{"compound": "ordered Ba₀.₅Sr₀.₅", "system": "(001)-oriented film, about 10 Å thick, with Ca for the outermost Sr", "method": "PBEsol", "near-Fermi-level density of states (DOS, window half-width ≈ 0.2 eV) [states/eV per atom]": 1.371}
{"compound": "AuAgIn", "space_group": "I4mm", "system": "(110) surface, 15.2 Å film", "method": "r²SCAN+SOC", "near-Fermi-level density of states (DOS, window half-width ≈ 0.2 eV) [states/eV per atom]": 0.286}
{"compound": "Cu₄Au₂Pt₃", "space_group": "C2/m", "system": "(100)-oriented surface, 8.0 Å film", "method": "BEEF-vdW", "near-Fermi-level density of states (DOS, window half-width ≈ 0.2 eV) [states/eV per atom]": 0.538}
{"compound": "Cr₂AlC (chromium aluminum carbide)", "space_group": "R3̄m", "method": "r2SCAN", "near-Fermi-level density of states (DOS, window half-width ≈ 0.2 eV) [states/eV per atom]": 0.496, "average electron speed at the Fermi level [10⁵ m/s]": 2.884, "spin polarisation near the Fermi level [%]": -45.36, "largest local spin magnetic moment μ_spin [μ_B]": 0.855}
{"compound": "ScPtAl", "space_group": "Pnma", "system": "(001) surface, 11.3 Å film", "method": "r²SCAN+SOC", "near-Fermi-level density of states (DOS, window half-width ≈ 0.2 eV) [states/eV per atom]": 0.567}
{"compound": "Al₂CuAu₄Mg", "space_group": "R3̄m", "system": "(101̄0)-oriented surface, 6.4 Å film", "method": "HSE06", "remark": "doubtful: the cells may differ in a second way, such as a distortion that only some of them made, so their differences needn't come from the stated change", "near-Fermi-level density of states (DOS, window half-width ≈ 0.2 eV) [states/eV per atom]": 0.252}
{"compound": "YCo4Sn6", "space_group": "I-42m", "system": "(001) surface, 4.6 Å film", "method": "LDA", "near-Fermi-level density of states (DOS, window half-width ≈ 0.2 eV) [states/eV per atom]": 0.769}
{"compound": "inverse Heusler CoMn₂Sb", "system": "(110)-oriented surface, 8.3 Å film", "method": "HSE03", "near-Fermi-level density of states (DOS, window half-width ≈ 0.2 eV) [states/eV per atom]": 0.293, "spin polarisation near the Fermi level [%]": -7.58, "largest local spin magnetic moment μ_spin [μ_B]": 4.044}
{"compound": "AlTi₄", "space_group": "Imma", "method": "r²SCAN+D3(BJ)", "near-Fermi-level density of states (DOS, window half-width ≈ 0.2 eV) [states/eV per atom]": 1.100}
{"compound": "Ge₃C", "space_group": "Imm2", "system": "(100)-oriented surface, 9.3 Å film", "method": "r2SCAN", "near-Fermi-level density of states (DOS, window half-width ≈ 0.2 eV) [states/eV per atom]": 0.345}
{"compound": "Pd2Au2Bi", "space_group": "P4/mbm", "system": "(100) surface, 14.5 Å film", "method": "PBEsol", "near-Fermi-level density of states (DOS, window half-width ≈ 0.2 eV) [states/eV per atom]": 0.522}
{"compound": "VHfS₂Se₂", "space_group": "Cm", "system": "two-dimensional crystal, 1 layer", "method": "LDA", "near-Fermi-level density of states (DOS, window half-width ≈ 0.2 eV) [states/eV per atom]": 0.567, "spin polarisation near the Fermi level [%]": 79.50, "largest local spin magnetic moment μ_spin [μ_B]": 1.060}
{"compound": "D019 WIr3", "space_group": "P63/mmc", "method": "r²SCAN+D3(BJ)-ATM", "remark": "doubtful", "near-Fermi-level density of states (DOS, window half-width ≈ 0.2 eV) [states/eV per atom]": 0.494}
{"compound": "Pd₅HfSc₄", "space_group": "P4/mmm", "system": "(101)-oriented surface, 12.8 Å film", "method": "PBEsol", "near-Fermi-level density of states (DOS, window half-width ≈ 0.2 eV) [states/eV per atom]": 0.781}
{"compound": "In₃CuCo", "space_group": "P3m1", "system": "(112̄0)-oriented surface, 8.8 Å film", "method": "PBEsol", "near-Fermi-level density of states (DOS, window half-width ≈ 0.2 eV) [states/eV per atom]": 0.557}
{"compound": "FeSc₅", "space_group": "C2/m", "system": "(100)-oriented surface, 20.4 Å film", "method": "HSE06", "near-Fermi-level density of states (DOS, window half-width ≈ 0.2 eV) [states/eV per atom]": 0.716}
{"compound": "SnZnRh", "space_group": "F4̄3m", "system": "(110)-oriented surface, 8.6 Å film", "method": "HSE06", "near-Fermi-level density of states (DOS, window half-width ≈ 0.2 eV) [states/eV per atom]": 0.409}
{"compound": "IrFe₂", "space_group": "Cmcm", "system": "(001)-oriented surface, 10.1 Å film", "method": "r2SCAN", "remark": "not the ground state", "near-Fermi-level density of states (DOS, window half-width ≈ 0.2 eV) [states/eV per atom]": 1.107, "spin polarisation near the Fermi level [%]": -19.05, "largest local spin magnetic moment μ_spin [μ_B]": 2.993}
{"compound": "SrBaGe₃", "space_group": "Cmcm", "system": "(001)-oriented surface, 10.5 Å film", "method": "optB88-vdW", "near-Fermi-level density of states (DOS, window half-width ≈ 0.2 eV) [states/eV per atom]": 0.406}
{"compound": "Cu₂Sb₂S₅", "space_group": "C2/m", "system": "two-dimensional crystal, 1 layer", "method": "mBEEF", "near-Fermi-level density of states (DOS, window half-width ≈ 0.2 eV) [states/eV per atom]": 0.548}
{"compound": "WHfO₄", "space_group": "P4/nmm", "system": "(100)-oriented surface, 5.3 Å film", "method": "PBEsol", "remark": "doubtful: the cells may differ in a second way, such as a distortion that only some of them made, so their differences needn't come from the stated change", "near-Fermi-level density of states (DOS, window half-width ≈ 0.2 eV) [states/eV per atom]": 0.578}
{"compound": "BaSr4Ca8", "space_group": "C2/m", "system": "(100) surface, 18.9 Å film", "method": "HSEsol", "near-Fermi-level density of states (DOS, window half-width ≈ 0.2 eV) [states/eV per atom]": 1.071}
{"compound": "BiYSe", "space_group": "P4/nmm", "system": "(100)-oriented surface, 10.6 Å film", "method": "PBEsol", "remark": "doubtful", "near-Fermi-level density of states (DOS, window half-width ≈ 0.2 eV) [states/eV per atom]": 0.357}
{"compound": "MnCo4Al5", "space_group": "P4/mmm", "method": "PBEsol", "near-Fermi-level density of states (DOS, window half-width ≈ 0.2 eV) [states/eV per atom]": 0.478, "spin polarisation near the Fermi level [%]": -17.36, "largest local spin magnetic moment μ_spin [μ_B]": 1.950}
{"compound": "GaCuPdCa", "space_group": "R3m", "method": "r2SCAN", "near-Fermi-level density of states (DOS, window half-width ≈ 0.2 eV) [states/eV per atom]": 0.440, "average electron speed at the Fermi level [10⁵ m/s]": 7.539}
{"compound": "AuPtCa₂", "space_group": "P4/mmm", "method": "PBEsol", "remark": "doubtful", "near-Fermi-level density of states (DOS, window half-width ≈ 0.2 eV) [states/eV per atom]": 0.412}
{"compound": "Nb₅S₄", "space_group": "I4/m", "method": "r²SCAN+SOC", "near-Fermi-level density of states (DOS, window half-width ≈ 0.2 eV) [states/eV per atom]": 0.502}
{"compound": "Au₄HfSc", "system": "(010)-oriented film, about 9 Å thick ({100} on the underlying tetragonal axes)", "method": "HSE06", "near-Fermi-level density of states (DOS, window half-width ≈ 0.2 eV) [states/eV per atom]": 0.331}
{"compound": "TaHf₄N₄", "space_group": "I4/m", "system": "(001)-oriented surface, 4.5 Å film", "method": "PBEsol", "near-Fermi-level density of states (DOS, window half-width ≈ 0.2 eV) [states/eV per atom]": 0.496}
{"compound": "Pt₂Ru", "space_group": "I4/mmm", "method": "PBEsol", "near-Fermi-level density of states (DOS, window half-width ≈ 0.2 eV) [states/eV per atom]": 1.408, "average electron speed at the Fermi level [10⁵ m/s]": 4.012}
{"compound": "Co₂Fe₂Ge", "system": "(0001)-oriented film, about 12 Å thick (on the ordered crystal's own axes), with Mn for the outermost Fe", "method": "LDA", "near-Fermi-level density of states (DOS, window half-width ≈ 0.2 eV) [states/eV per atom]": 0.758, "spin polarisation near the Fermi level [%]": -12.70, "largest local spin magnetic moment μ_spin [μ_B]": 3.382}
{"compound": "PdScY", "space_group": "P6̄2m", "method": "r²SCAN+SOC", "near-Fermi-level density of states (DOS, window half-width ≈ 0.2 eV) [states/eV per atom]": 1.128}